DFT results

Within r2SCAN+rVV10, a shorted MIM capacitor with a wurtzite Al0.67Sc0.33N(0001) dielectric and Mo(110) electrodes (8 cation planes thick, ordered alloy with zigzag chains of the rarer cation, bcc Mo strained to fit the film, abrupt single-domain model, with 1/3 N added for each outermost cation at its top interface, polarized toward the top interface, planes counted from the interface that the polarization points away from) (remark: not checked against measurements) is found to have an out-of-plane polar cation–anion displacement in cation layer 7 of 0.51 angstrom and an out-of-plane polar cation–anion displacement in cation layer 8 of 0.56 angstrom.
a wurtzite-type Al0.67Sc0.33N(0001) capacitor with Ti-terminated TiN(111) electrodes at zero bias (8 cation planes thick, ordered alloy with zigzag chains of the rarer cation, rock-salt TiN strained to fit the film, abrupt single-domain model, with 1/3 H added for each outermost cation at its top interface, polarized toward the top interface, planes counted from the interface that the polarization points away from) was studied in r2SCAN+rVV10 (remark: not checked against measurements; the electrode is strained by up to 5.6%), where its out-of-plane polar cation–anion displacement in cation layer 7 equals 0.52 angstrom and its out-of-plane polar cation–anion displacement in cation layer 8 equals 0.56 angstrom.